Task: estimate the r2SCAN meta-GGA result for In2O3 (Ia-3) with Zr on 3.12% of the In sites (9.5×10²⁰ cm⁻³) (periodic array of neutral dopants, site beside 6 O, at the undoped r2SCAN lattice, site symmetry 2) (remark: not checked against measurements; another form is close in energy, and other methods may prefer it).
Answer: shift of the Fermi level relative to the conduction band edge due to spin-orbit coupling (rigid-band undoped host, same electron count) -0.001 eV

Q: What does r2SCAN meta-GGA give for Sb-doped SiGe (F-43m, 2.2×10²⁰ cm⁻³, 0.926% of Si sites substituted) (ordered alloy, periodic array of neutral dopants, at the undoped r2SCAN lattice) (remark: not checked against measurements)?
A: The shift of the Fermi level relative to the conduction band edge due to spin-orbit coupling (rigid-band undoped host, same electron count) is 0.001 eV.

Q: What does r2SCAN meta-GGA give for B-substituted 3C-SiC (F-43m) at a doping level of 1.5×10²¹ atoms/cm³ (3.12% of Si lattice positions) (periodic array of neutral dopants, at the undoped r2SCAN lattice) (remark: not checked against measurements)?
A: The change in the hole Fermi energy due to spin-orbit coupling (measured down from the valence band edge, rigid-band undoped host, same hole count) is 0.005 eV.